First-principles data

TbGaAl (P-6m2) by r²SCAN → resistivity at 300 K of a square wire 8 nm wide in r2SCAN 36.7 μΩ cm
CaAl3 (P63/mmc), spin-orbit: if heavy by isotropic Eliashberg theory in r2SCAN → superconducting temperature by isotropic Eliashberg theory 1.8 K
ordered Mg0.5Zn0.5Te (I-42d) by HSE06 → computed least direct gap 2.79 eV, computed band gap with spin-orbit coupling 2.50 eV
CuBeSi3 (R3m) by r2SCAN, with independent particles → film's extinction coefficient k at 365 nm 2.07, film's refractive index n at 365 nm 4.09
Tl2HgS4 (I-42m) by r²SCAN → shear modulus 14 GPa, Young's modulus 35 GPa
Mg17CoO18 (P-3m1) by r2SCAN+U (remark: the magnetic order is undecided) → magnetic moment 0.08 μB/atom
BeCoSbS2 (Pca21) by r2SCAN+rVV10 → bulk modulus 112 GPa
Cs5GeBi2As (Pnma) by HSE06 → magnetic moment 0.00 μB/atom
BiOF (Pnma) by r²SCAN → formation energy -1.90 eV/atom
Mo3Tc2Si3 (Ibam) by r²SCAN → shear modulus 116 GPa, Young's modulus 303 GPa
ScZr4C4O (R3m) by r²SCAN → density 6.13 g/cm³, energy above competing phases 38 meV/atom, cohesive energy 7.44 eV/atom, states at Fermi level 0.12 per eV per atom
CuPtO2 (Pmna), temperature: 300 by Boltzmann equation in r2SCAN+rVV10 → mean width of the phonons, as a share of their frequency, at 300 K by the Boltzmann equation in r2SCAN 0.58 %, share of the lattice thermal conductivity that is tunnelling between modes at 300 K by the Boltzmann equation in r2SCAN 0.25 %
Li2LuYFe2H12 (I-42d), temperature: 300, mass of: Y, mass: 175.0 by Boltzmann equation in r2SCAN, with Y's mass set to 175 → share of the heat-carrying phonons' scattering that is by four-phonon collisions at 300 K by the Boltzmann equation in r2SCAN, with one element's mass changed 11.0 %, free path beyond which half of the heat is carried at 300 K by the Boltzmann equation in r2SCAN, with one element's mass changed 36.7 nm, lattice thermal conductivity along a at 300 K by the Boltzmann equation in r2SCAN, with one element's mass changed 4.56 W/(m K), lattice thermal conductivity along b at 300 K by the Boltzmann equation in r2SCAN, with one element's mass changed 4.56 W/(m K), lattice thermal conductivity along c at 300 K by the Boltzmann equation in r2SCAN, with one element's mass changed 4.44 W/(m K)
TiSi2C3 (R3m), (11-20) surface by r²SCAN → surface energy 2.59 J/m2
TaMo3 (Immm) by r²SCAN → shear modulus 115 GPa, Young's modulus 301 GPa
Cu2BeGeS4 (I-42m) by AMSET without the carriers' screening of phonons (r2SCAN's bands fitted to HSE06's, with spin-orbit coupling) → share of polar phonons in the pure crystal's scattering of holes at 900 K 96 %, ratio of the best axis's peak power factor with holes at 900 K by AMSET to the worst axis's at that doping 1.6, peak power factor with holes at 900 K by AMSET along the best axis 25.9 μW/(cm K²), conductivity with 10¹⁹ holes per cm³ at 900 K by AMSET 20 S/cm, mobility with 10¹⁹ holes per cm³ at 900 K by AMSET 13 cm²/(V s)